Computed values

compound & system & functional & remark & result \\
\hline
the reactant complex of the gas-phase protolysis Mo(NH2)2Cl2 + NH3 → Mo(NH2)3Cl + HCl & triplet & ωB97X-D3(BJ) & - & entropy at 298 K and 1 bar relative to the separated reactants -156.8 J/(mol K); total Hirshfeld charge on the first reactant's atoms -0.29 e; net spin population on the first reactant's atoms 1.98 \\
gas-phase dissociation Ru(CO)2(tBu-dad)⁻ → Ru(CO)2⁻ + tBu-dad & tBu-dad: 1,4-di-tert-butyl-1,4-diazabutadiene & ωB97M-V//ωB97X-D3(BJ) & not checked against measurements & dissociation energy at 0 K 3.25 eV \\
SiH$_4$ on Si-terminated tetragonal MoSi$_2$(112) with 5.6 preadsorbed I atoms per nm² & slab area 1.24 × 10⁻¹⁴ cm² per cell & r²SCAN+rVV10//rev-vdW-DF2 & the same calculation in rev-vdW-DF2 missed its lab check on clean surfaces; the surface itself rearranges; the search may have missed a lower arrangement of the layer & adsorption energy (negative if bound) -0.26 eV; change in adsorption energy from the clean surface (positive if weaker) -0.04 eV \\
gaseous LaFCl2 & name: dichlorofluorolanthanum & G0W0@ωB97X-D3(BJ)//ωB97X-D3(BJ) & not checked against measurements & binding energy of occupied level 7 (counted from the highest, with levels of like energy grouped) 26.7 eV; binding energy of occupied level 8 (counted from the highest, with levels of like energy grouped) 27.5 eV; binding energy of occupied level 9 (counted from the highest, with levels of like energy grouped) 27.6 eV; binding energy of occupied level 10 (counted from the highest, with levels of like energy grouped) 35.2 eV \\